Crystal; Symmetry; Functional; Bulk modulus B [GPa]
Ga3P2Sb; I-4m2; GGA-PBEsol; 71